DFT results

formula & space group & theory & result \\
\hline
GaAl$_2$In$_3$P$_6$ & No. 12 & PET-OMAD-S (machine-learned potential) & shear modulus (Hill average) 49.76 GPa; Young's modulus (Hill average) 125.2 GPa; highest zone-centre vibration of the computed cell 325.3 cm⁻¹; energy of mixing from InAlP2 and InGaP2 in the R-3m structure 0.473 meV/atom; Poisson's ratio (Hill average) 0.258; longitudinal speed of sound in a polycrystal 5.531 km/s \\
W2GaC & R3m & MACE-MPA-0 (machine-learned potential) & shear modulus (Hill average) 82.19 GPa; Young's modulus (Hill average) 217.1 GPa; elastic constant C11 307.5 GPa; elastic constant C12 131.9 GPa; elastic constant C13 165.7 GPa; elastic constant C33 271.7 GPa \\